Ta2RuAl3 (R-3m, #166) / r2SCAN / V/N: 15.3 Å³/atom
Ti2TaZrN4 (I4/mmm, #139) / HSE06 / V/N: 10.3 Å³/atom
ScInCdSe3 (Cmcm, #63) / HSE06 (remark: doubtful: this method may have relaxed the cell to another structure than the given one; without LO-TO splitting) / ω_max(Γ): 260 1/cm
CdSiTeO6 (P312) / BEEF-vdW / lowest Γ-point phonon frequency excluding acoustic modes (imaginary reported as negative): 122.4 1/cm
InAlSe3 (C2/m, #12) / HSE06+D3(BJ) (remark: without LO-TO splitting) / ω_max(Γ): 402 1/cm
InAl3N4 (P3m1), +2.4% biaxial strain in the (0001) plane / LDA / V/N: 11.8 Å³/atom
InGa6Sb7 (I-4m2) / PET-MAD-S 1.6 (machine-learned potential) / C44: 34.65 GPa / ν_VRH: 0.261 / calculated Vickers hardness (empirical relation): 4.038 GPa / longitudinal sound velocity v_l (polycrystalline): 3.868 km/s / polycrystalline transverse sound velocity: 2.200 km/s / elastic Debye temperature θ_D: 235.0 K
Ba2Zn2SiSn (P-6m2, #187) / vdW-DF / density of states within about 0.2 eV of the Fermi energy: 0.210 states/eV per atom / Hill shear modulus: 25.23 GPa / modulus of elasticity (Hill average): 61.15 GPa / C11: 75.14 GPa / C12: 16.46 GPa / C13: 20.48 GPa